Calculated properties

Sr$_{3}$Ba$_{3}$Sb$_{4}$As$_{2}$ (P$\bar{6}$2m); HSE06; calculated band gap 0.5 eV
Na2RaSn (Pmmn); r2SCAN; colour CIELAB (L*) 77; colour CIELAB (a*) -1; colour CIELAB (b*) 3; colour CIELAB (C*) 3
BaRuIrSi2 (I-4m2); r2SCAN (remark: metallic, and in good metals electrons carry most of the heat); bulk over shear modulus 1.29; longitudinal sound speed 4.48 km/s; transverse sound speed 2.77 km/s; mean sound speed 3.05 km/s; Debye temperature 333 K; minimum lattice thermal conductivity 0.75 W/(m K)
Tl$_{3}$LiBr$_{4}$ (Pmn2$_{1}$); r²SCAN+rVV10; mean Bader basin volume (Li) 4.0 Å³; mean Bader basin volume (Tl) 33.8 Å³; mean Bader basin volume (Br) 42.3 Å³
KBe$_{2}$BO$_{3}$F$_{2}$ (R$\bar{3}$c); r2SCAN; quadrupole coupling size (Be) 0.239 MHz; highest NQR line (Be) 0.120 MHz; field gradient Vzz (B) 2.64 ×10²¹ V/m²; field gradient's asymmetry (B) 0.00; quadrupole coupling size (B) 2.59 MHz; highest NQR line (B) 1.29 MHz
MgF2·2H2O (C2/m); r²SCAN+rVV10; mean electron mass 0.52 electron masses
PaMgBr$_{6}$ (C2/m); HSE06; calculated band gap 3.2 eV
LaIrGe (P213); r2SCAN; volume 23 Å³ per atom
AlNi$_{2}$Sc$_{2}$ (C2/c); r2SCAN; energy of formation -0.6 eV per atom
Sc6SnS4 (Cmcm); r2SCAN; width of hyperbolic range 0.00 eV; mean interband ε2 from 800 to 2500 nm 36
AmCm$_{3}$V$_{4}$O$_{16}$ (C222); r2SCAN; sizes of spin moments (with spin-orbit coupling, Am) 5.23 μB; sizes of spin moments (with spin-orbit coupling, Cm) 6.26 μB; net spin moment (with spin-orbit coupling) 1.01 μB per formula unit
C$_{21}$H$_{44}$LiN$_{3}$Si$_{2}$ (P1); r²SCAN+rVV10; electron density of states mass 1.2 m_e; effective density of conduction states at 300 K 3.3e+19 per cm³; distance to the next conduction band 0.74 eV; hole density of states mass 14 m_e; effective density of valence states at 300 K 1.4e+21 per cm³; distance to the next valence band 0.74 eV
Pt$_{2}$LaGe (Pnma); r2SCAN; quadrupole coupling size (Ge) 29.0 MHz; highest NQR line (Ge) 4.75 MHz
Bi$_{4}$Ba$_{8}$O$_{17}$ (Cm); r²SCAN shifted to the HSE06 gap; refractive index at long wavelengths 2.19; electronic permittivity 4.80; refractive index at 589 nm 2.46; birefringence at long wavelengths 0.064; birefringence at 589 nm 0.218; onset of direct absorption at 1 per μm 1.91 eV
LiIrAl2 (Fm-3m); r2SCAN; mean Bader charge (Li) 0.84 e; mean Bader charge (Ir) -4.51 e; mean Bader charge (Al) 1.84 e
manganese indium tin sulfide MnInSn₂S₅ (P2₁, monoclinic); r²SCAN+rVV10; calculated least direct gap 0.43 eV; calculated band gap with spin-orbit coupling 0.33 eV
RhScGe (P4/nmm); r2SCAN; reflectance (450 nm) 47 %; reflectance (550 nm) 51 %; reflectance (633 nm) 44 %; reflectance (650 nm) 43 %
Tc(SO4)2 (C2/c); r²SCAN+rVV10; distance to the next valence band of its spin 0.04 eV
Ni$_{2}$MgY$_{2}$ (P4/mbm); r2SCAN; field gradient Vzz (Ni) 3.37 ×10²¹ V/m²; field gradient's asymmetry (Ni) 0.14; quadrupole coupling size (Ni) 13.2 MHz; highest NQR line (Ni) 6.63 MHz
Au$_{3}$MgBa$_{4}$ (Pmm2); r2SCAN; mean Bader charge (Ba) 1.11 e; mean Bader charge (Mg) 0.14 e; mean Bader charge (Au) -1.52 e
Sc2Au2Sn (P4/mbm); r2SCAN; states at Fermi level with spin-orbit coupling 0.35 per eV per atom
Ta$_{2}$CdSr$_{3}$O$_{9}$ (C2); HSE06; calculated least direct gap 5.47 eV; calculated band gap with spin-orbit coupling 5.15 eV; calculated least direct gap with spin-orbit coupling 5.40 eV
FeHfMgSc (P4mm); r2SCAN; calculated band gap 0.0 eV
In$_{8}$Rh$_{4}$Ca (I4/mmm); r2SCAN; plasma frequency 4.03 eV; rms Fermi velocity 4.98 ×10⁵ m/s; resistivity times mean free path 16.5 ×10⁻¹⁶ Ω m²; lowest plasma frequency 3.34 eV; highest plasma frequency 4.34 eV; resistivity times mean free path along best axis 14.4 ×10⁻¹⁶ Ω m²